First-principles data

compound & case & method & remark & +3/+2 transition level above the VBM of bixbyite In₂O₃ [eV] & +3/+1 transition level above the VBM of bixbyite In₂O₃ [eV] \\
\hline
near-interfacial (V_O + H) defect in the a-Al₂O₃/bixbyite In₂O₃(001) heterostructure & 5.2 Å into the amorphous Al2O3 from interface 1 & r²SCAN & one site in one model; one charge is only metastable; the passivant doesn't stay bonded at the defect; includes a wider rearrangement of the stack; the same calculation in HSE06 missed its lab check & 5.10 & 2.84 \\